formula, system, method, remark, Pd_Rh–V_Rh pair migration barrier along [-101] [eV], Pd_Rh–V_Rh pair migration barrier along [1-21] [eV]
Pd migration along the Ti-terminated Rh(111)/TiN(111) coincidence interface, "matched at 16:13 surface cells, rotated by 13.9°, TiN strained by -0.4% and -0.4%", RPBE, "the same calculation in r2SCAN missed its lab check; an idealized interface; metastable, as the host can rebuild around the defect", 1.65, 1.65